Compound  Space group  Case  Method  Remark  Average Fermi velocity [×10⁵ m/s]
LiPdGa2  Fm-3m  r2SCAN structure  HSE  -  13.6
Li5In4  P-3m1  r2SCAN structure  r²SCAN  -  10.2
Li2ZnSi  P63/mmc  r2SCAN structure  HSE  -  7.80
A15 Ta$_{3}$Sb  -  geometry optimized at the r²SCAN level  GGA-PBEsol  -  3.99
Mo3Ir  Pm-3n  r2SCAN structure  HSE  the lattice has imaginary phonons at 295 K in one or more functionals  4.16
ordered Mg$_{0.5}$Zn$_{0.5}$Ag  Fm-3m, #225  geometry optimized at the r²SCAN level  LAK  -  14.5
Li13Sn5  P-3m1  r2SCAN structure  r2SCAN with spin–orbit coupling  -  7.91
Chevrel-phase YMo$_{6}$S$_{8}$  R-3, #148  geometry optimized at the r²SCAN level  HSE  -  2.26
HfSiTe  P4/nmm  r2SCAN structure  r2SCAN with spin–orbit coupling  without dispersion, so weakly bound layers or chains may lie too far apart  7.52
La$_{2}$Al$_{3}$Ge$_{4}$  Cmce, #64  geometry optimized at the r²SCAN level, axis convention a < c < b  HSE  -  7.25
ScAu2  I4/mmm  r2SCAN structure  GGA-PBEsol  -  6.71
ScPdSn  P-62c, #190  geometry optimized at the r²SCAN level  GGA-PBEsol  -  2.97
gold diantimonide  Pa-3, #205  geometry optimized at the r²SCAN level  r²SCAN  -  8.04
LaMg$_{2}$Cu$_{9}$  P6$_{3}$/mmc, #194  geometry optimized at the r²SCAN level  r²SCAN  -  4.79
CsGa7  R-3m  r2SCAN structure  r2SCAN with spin–orbit coupling  -  6.38
hexagonal Pd2Ge  P-62m  r2SCAN structure  HSE  -  9.87